Compound	Symmetry	Case	Method	Remark	Result
gaseous Zn(C10H20N3S2)2 (C10H20N3S2 has SMILES CCN(CC)C(=S)N=C([S-])N(CC)CC)	-	from the crystal with space group P21/c, 4 formula units per primitive cell	rev-vdW-DF2	-	total dipole moment 2.81 D; average zinc–sulfur bond length 2.326 Å
amorphous oxide of In and Ga in the atomic ratio 2:1	-	In atom (bonded to 4 O; to 5 O without the defect; 3.42 Å from the defect) at interstitial H (charge +1; as a hydroxyl; nearest metals Ga at 2.3 Å, Ga at 2.5 Å, In at 2.7 Å, In at 3.1 Å and In at 3.3 Å)	r2SCAN	not checked against measurements; a learned potential made the glass; includes a lasting rearrangement of the glass; without the cell's charged background, about 0.2 eV higher per unit of positive charge; with the core hole its sign may differ	initial-state ΔBE(In 1s) vs. the In mean in the defect-free film 0.68 eV; initial-state In 1s core-level binding energy shift relative to the same atom in the defect-free structure 0.04 eV
Y-doped polar orthorhombic Hf$_{0.5}$Zr$_{0.5}$O$_2$ (Pca2₁) with Y on 6.25% of cation sites and charge-compensating vacancies on 1.56% of O sites	-	uniform switching through the tetragonal structure, (001) film, ε$_{biax}$ = 0%, one quasirandom Hf$_{15}$Zr$_{15}$Y$_2$O$_{63}$ cell	LDA	the same calculation in r2SCAN+rVV10 missed its lab check; real films switch at far lower fields	homogeneous-switching coercive field from the path's steepest slope, forward 9.8 MV/cm; backward-switching intrinsic E$_c$, from the steepest gradient of the energy–polarization path 7.4 MV/cm
OH-terminated β-Ga$_2$O$_3$(010) with 5.8 terminal OH/nm² plus 5.8 bridging OH/nm²	-	reaction OH* + CF3COOH → O2CCF3* + H2O (surface group's replacement), A = 1.37 nm² per surface cell	RPBE//r2SCAN+rVV10	not checked against measurements	energy of adsorption before reaction, with negative values for bound states -0.35 eV; reaction energy ΔE, separated reactants → separated products -0.17 eV; best-site reaction energy including product desorption, from separated reactants to separated products (best of the sites found) -0.27 eV; energy of the adsorbed products relative to the separated reactants, before desorption -0.29 eV; desorption energy of the volatile product 0.12 eV
non-crystalline Al$_2$SiO$_5$	-	one He atom, lowest-energy site in one cell, centered 2.63 Å from the nearest atom of the pristine glass, shortest contact He–O 2.65 Å	PBE0-D3(BJ) on r2SCAN+rVV10 geometries	not checked against measurements; a learned potential made the glass	ΔE$_{sol}$ (free gas → dissolved state, negative if exothermic) -0.01 eV
amorphous InGaZnO$_4$ (a-InGaZnO$_4$)	-	Zn atom (bonded to 4 O; 3.54 Å from the defect) at an O vacancy (charge +2; the missing O was bonded to 1 Ga and 3 Zn; nearest metals Zn at 2.1 Å, Zn at 2.1 Å, Ga at 2.1 Å, Zn at 2.3 Å and Ga at 3.1 Å)	LAK on r2SCAN geometries	such values missed their lab check; a learned potential made the glass; the sign means little, as η is near 1	⁶⁷Zn NQCC (C_Q) 14.7 MHz
2H-WSe2	P63/mmc	interstitial Mn	r2SCAN+rVV10 with HSE06 band edges	a lower state may be missing; a charge may not be stable; such peaks were too low in GaN	photoluminescence peak energy for radiative recombination of a valence-band hole with the defect in charge state +1 0.97 eV
SiO$_2$/Si(001) stack (structure 3)	-	O atom (bonded to 2 Si at 1.61 to 1.64 Å with an angle of 166°; 1.6 Å from the defect's centre; 0.3 Å into the amorphous SiO2 from the interface) at a Si dangling bond (backed by two Si and one O) (charge 0; spin moment 1 μB; 0.8 Å into the Si from the interface) in a stack	HSE06	one small model of the interface	ground-state intrinsic atomic orbital charge q$_{IAO}$ of O -0.90 e
pristine (001) facet of C54-type TiSi$_2$	-	surface Ti atom (bonded to H and 8 Si, and to C and Mg of the adsorbate; level with the adsorbate-free surface's top heavy atom) beside intact adsorbed MgCp2, adsorbed at an areal density of 0.64/nm²	r2SCAN ΔSCF on r2SCAN+rVV10 geometries	its lab check passed, but had no case like this; the thin slab distorts; the surface is metastable, as it has a lower form; partly dissociated, with a bond stretched by over 18%; its calibration, in a metal, may not carry over	BE(Ti 2p3/2) relative to the Fermi edge with single-line experimental calibration 453.97 eV
Langmuir–Hinshelwood step ZnCl(a) + H(a) → Zn(a) + HCl(a) on the (111) face of Cu	-	-	harmonic transition-state theory on rev-vdW-DF2	this method missed its lab check on barriers	log10 of the site-normalized forward rate constant in s⁻¹ at unit coverages, 200 °C -1.0; log10 of the site-normalized forward rate constant in s⁻¹ at unit coverages, 300 °C 1.6; log10 of the site-normalized forward rate constant in s⁻¹ at unit coverages, 400 °C 3.4; log10(k$_{rev}$/s⁻¹) at 300 °C, per site at unit coverages 11.1
bimolecular gas-phase abstraction step H + WO$_2$Cl$_2$ → WO$_2$Cl + HCl	-	-	ωB97X-D3(BJ)	-	first reactant's reacting W–Cl bond length 2.25 Å; Mayer bond order of the reacting W-Cl bond in the first reactant 1.09; q$_{Hirshfeld}$(W) in the first reactant 0.78 e
single Mo adatom at a close-packed step of W(110)	-	-	RPBE	the same calculation in r2SCAN+rVV10 missed its lab check on metal adatoms	adatom binding energy at the foot of the step, relative to the free atom (negative if bound) -5.483 eV
3C-SiC	F-43m	B on C's site, in its lowest form at each charge	HSE06	not checked against measurements	elastic dipole P at charge -1, Fermi level at the valence band maximum, with P$_{ij}$ = P δ$_{ij}$ (positive for expansion of the host) 7.7 eV
a-SiO$_2$/a-InGaZnO$_4$ interface with a nearby oxygen vacancy	-	5.5 Å into the amorphous SiO2 from interface 1, total charge +1, reaction: among the atoms of Si-H-Si, a step that breaks O-Si and Si-H and forms In-O, O-H and Si-Si	r2SCAN	one path at one site in one model; a more direct path may be much lower; only H's modes are counted; not checked against measurements	zero-point energy correction to the forward activation energy, with hydrogen -0.081 eV; change in forward barrier height due to zero-point energy, deuterated -0.057 eV; zero-point energy correction to the reverse barrier for hydrogen -0.142 eV; ΔZPE of the reverse barrier with deuterium -0.101 eV; reaction ZPE change, products minus reactants, with ¹H 0.062 eV; ΔE$_{ZPE}$ (reaction, D) 0.044 eV
rutile-type TiO$_2$ with 2 substitutional Al on the Ti sublattice and 1 vacancy on the O sublattice per 16-formula-unit cell	-	most energetically favorable configuration examined, (101) film with -2% biaxial misfit strain, symmetry P1, ideal rutile parent-cell axes	PBEsol on r2SCAN+rVV10 geometries	not checked against measurements; the rutile cell can't hold a distortion that may lower it; for one orientation of the dopants	mean Z*$_{aa}$(O) -2.81 e; average O Born charge Z* parallel to b -2.77 e; Born effective charge along c averaged over all O ions -3.42 e
gaseous AsMe2(iPr)	-	name: isopropyldimethylarsine	ωB97M-V without VV10//ωB97X-D3(BJ)	not checked against measurements	isotropic static electronic polarizability 14.6 Å³